Computed values

| compound | symmetry | case | method | quadrupole coupling eQVzz/h of ⁶⁹Ga [MHz] | net spin on the atom (in its Voronoi cell) [electrons] |
|---|---|---|---|---|---|
| β-gallium(III) oxide | C2/m | Ge_Ga-Ti_Ga pair, charge +1, spin 1/2, on the Ga site with 4 O at a mean 1.84 Å and the Ga site with 6 O at a mean 2.00 Å, about C1 symmetry, nucleus: Ga with 6 O at 1.93 to 2.04 Å, 3.11 Å from the atom with the most spin | PBEsol on HSE06 geometries | 14.4 | 0.012 |
| gallium(III) nitride (GaN) | - | Fe_Ga-Sn_Ga pair, charge 0, spin 2, about Cs symmetry, nucleus: Ga with 4 N at 1.91 to 1.98 Å, 3.27 Å from the atom with the most spin, mean of 2 alike | r²SCAN on HSE06 geometries | 17.5 | 0.006 |